An O atom (bonded to 2 Ga and 1 Zn at 1.85 to 2.03 Å) in InGaZnO4 (amorphous, quench rate = 270 K/ps) (defect-free, melt-quenched sample 1) was studied in HSE06 on r²SCAN geometries (remark: such values missed their lab check; a learned potential made the glass), where its C_Q (e²qQ/h) of ¹⁷O equals 4.88 MHz.